DFT results

cubic InRh<sub>2</sub>S<sub>4</sub>(2 1 1) surface (Fd-3m) was studied in r2SCAN, where its surface energy equals 0.74 J/m^2.
Within r2SCAN, tetragonal VFe<sub>4</sub>Co(2 1 3) surface (P4/mmm) is found to have a surface energy of 2.80 J/m^2.